DFT results

crystal, symmetry, method, remark, mean voltage with Li down to 0.05 V by the RPA [V]
copper cobalt sulfide, Fd-3m, the RPA on a reaction (on r2SCAN's orbitals), -, 1.92
Ni2CrS4, Imma, "the RPA on a reaction (on r2SCAN's orbitals, with some energies from r2SCAN)", from its rivals, 1.80
Ti3S4, C2/m, "the RPA on a reaction (on r2SCAN's orbitals, with some energies from r2SCAN)", from its rivals, 0.92